| Compound | Symmetry | Method | Remark | Result |
|---|---|---|---|---|
| tetragonal ScTiGa | P4/nmm | r2SCAN | - | electronic density of states at the Fermi level N(EF) 0.60 per eV per atom |
| triclinic C12H14Cl2N2OSZn | P-1 | r2SCAN+rVV10 shifted to the HSE06 gap | - | direct absorption onset at α = 1 μm⁻¹ 3.91 eV; calculated offset of the absorption onset above the band gap 0.05 eV; direct absorption onset at α = 10 μm⁻¹ 4.12 eV; α at 589 nm (direct transitions only) 0.00 per μm; ideal solar cell efficiency for a 0.5 μm thick absorber with direct absorption only 0.1 % |
| tetragonal Y2Rh5P2 | P4/mmm | r2SCAN | - | principal EFG component Vzz at the P site 5.40 ×10²¹ V/m²; EFG asymmetry parameter η at the P site 0.00 |
| rhombohedral K6TlF12 | R-3 | r2SCAN | - | formation energy from the elements -2.34 eV/atom |
| SrTiO3 | Imma | r2SCAN | - | ⟨q_Bader⟩(Sr) 1.63 e; ⟨q_Bader⟩(Ti) 2.34 e; ⟨q_Bader⟩(O) -1.32 e |
| Mg3Pd4Sn2 | P-3m1 | r2SCAN | - | free-carrier plasma frequency 5.95 eV; root-mean-square Fermi velocity 8.92 ×10⁵ m/s; ρ0 × λ 13.0 ×10⁻¹⁶ Ω m²; smallest principal plasma frequency 4.58 eV; largest principal plasma frequency 6.53 eV; electrical resistivity times electron mean free path (ρ·λ) for transport along the best axis 11.2 ×10⁻¹⁶ Ω m² |
| tetragonal Sc3ZnIn2 | P4/mmm | r2SCAN | - | calculated band gap 0.00 eV |
| cubic K2TmPuO6 | Fm-3m | r2SCAN shifted to the HSE06 gap | 4f levels left out | n(0) 2.15; high-frequency dielectric constant 4.61; RI at 589 nm 2.29; Abbe number Vd 8.6; direct absorption onset at α = 1 μm⁻¹ 3.14 eV; calculated offset of the absorption onset above the band gap 0.03 eV |
| monoclinic C10H16Ga2 | P21/c | r2SCAN+rVV10 | - | distance to the convex hull 149 meV per atom; cohesive energy (E_coh) 4.34 eV/atom; ρ_calc 1.81 g/cm3 |
| tetragonal Ti3MoIr2 | P4/mmm | r2SCAN | - | width of the energy range where the principal components of Re ε differ in sign 0.00 eV; mean imaginary part of the interband dielectric function from 800 to 2500 nm 47 |
| orthorhombic V4Ni2P3 | Amm2 | r2SCAN | - | electronic density of states at the Fermi level N(EF) 0.45 per eV per atom |
| monoclinic CoSnS | P21/c | r2SCAN | - | elastic stiffness constant C11 234 GPa; elastic stiffness constant C12 65.0 GPa; elastic stiffness constant C13 54.8 GPa; elastic stiffness constant C22 259 GPa; elastic stiffness constant C23 54.8 GPa; elastic stiffness constant C33 235 GPa |
| triclinic Ti13S24 | P-1 | r2SCAN | - | ⟨q_Bader⟩(Ti) 1.81 e; ⟨q_Bader⟩(S) -0.98 e |
| tetragonal Sr3Fe2O5Br2 | I4/mmm | r2SCAN+U+rVV10 | - | shear modulus of elasticity 38.3 GPa; modulus of elasticity 94.0 GPa; lateral contraction ratio ν 0.23; ρ_calc 5.14 g/cm3; bulk modulus of elasticity 41.6 GPa; universal anisotropy factor AU 2.5 |
| C11H18N2Sn | P-1 | HSE06 | - | calculated minimum direct band gap 3.93 eV; calculated band gap including spin-orbit coupling 3.93 eV; calculated minimum direct band gap with spin-orbit coupling 3.93 eV |
| triclinic C12H8N6O2S2 | P-1 | r2SCAN+rVV10 | - | valence-band hole effective mass at an angle of 7° to c 8.6 m_0; hole effective mass mh* at 19° from the b* axis 49 m_0 |
| triclinic Sr11LaFe6Mo6O36 | P1 | r2SCAN+U shifted to the HSE06 gap | - | refractive index at 589 nm in a direction 39° from the a axis 2.04; n (λ = 589 nm, E at 28° to c) 2.10; RI at 589 nm (vibration direction 44° from b) 2.37 |
| Rh4Ir5Pt | C2/m | r2SCAN | - | closest Rh–Ir contact distance 2.67 Å; nearest-neighbour Pt–Pt distance 2.71 Å |
| rhombohedral CeRuH6 | R-3m | r2SCAN | - | formation energy from the elements -0.34 eV/atom |
| La4CoZn3 | P4/mmm | r2SCAN | - | interband part of Im ε(ω) at a photon energy of 0.5 eV 78; interband part of Im ε(ω) at a photon energy of 0.75 eV 45; interband part of Im ε(ω) at a photon energy of 1 eV 29; interband part of Im ε(ω) at a photon energy of 1.25 eV 24; interband part of Im ε(ω) at a photon energy of 1.5 eV 24; interband part of Im ε(ω) at a photon energy of 2 eV 20 |
| tetragonal ThBC | P4122 | r2SCAN | - | ε1 at 633 nm 1.1; Im(ε) at 633 nm 12 |
| orthorhombic SrAl2 | Imma | r2SCAN | - | 3p-projected electron count per Al site in the occupied bands 2.6; occupied Al 3p band centre relative to EF -2.53 eV |
| ScInO2Cl2 | Pmm2 | HSE06 | - | calculated band gap 4.79 eV |
| cubic ThP2O7 | Pa-3 | r2SCAN | - | formation energy from the elements -2.97 eV/atom |
| hexagonal CaNi6Ge4 | P-6m2 | r2SCAN | - | interband part of Im ε(ω) at a photon energy of 3 eV 11; interband part of Im ε(ω) at a photon energy of 5 eV 10 |
| tetragonal Ti2NbMn3 | P4/mmm | r2SCAN | - | volume per atom 13.9 Å³/atom |
| Ni3CuZn2 | P4/mmm | r2SCAN | elastically unstable | ρ_calc 9.06 g/cm3 |
| La2B8O15 | P2/c | r2SCAN | - | mh* along c 1.6 m_0; mh* along b 12 m_0 |
| LaPdCuGa2 | P4/nmm | r2SCAN | - | principal EFG component Vzz at the La site 6.97 ×10²¹ V/m²; EFG asymmetry parameter η at the La site 0.00; La quadrupolar coupling constant CQ (absolute value) 34.7 MHz; highest nuclear quadrupole resonance frequency of lanthanum 7.44 MHz; principal EFG component Vzz at the Pd site -0.87 ×10²¹ V/m²; EFG asymmetry parameter η at the Pd site 0.00 |
| ZrGeTe3Se | Cmc21 | r2SCAN+rVV10 shifted to the HSE06 gap | - | n(0) 3.74; high-frequency dielectric constant 14.0; RI at 589 nm 4.02; long-wavelength refractive-index anisotropy 0.596; optical birefringence at 589 nm 0.982; direct absorption onset at α = 1 μm⁻¹ 0.90 eV |
| tetragonal LaInSn6 | P4/mmm | r2SCAN | - | In quadrupolar coupling constant CQ (absolute value) 46.6 MHz; highest nuclear quadrupole resonance frequency of indium 7.76 MHz |
| monoclinic BiAsN | C2/m | r2SCAN+rVV10 | - | 4p-projected electron count per As site in the occupied bands 3.5; mean energy of the filled arsenic 4p states measured from the valence band edge -2.52 eV; 2p-projected electron count per N site in the occupied bands 3.0; mean energy of the filled nitrogen 2p states measured from the valence band edge -8.03 eV |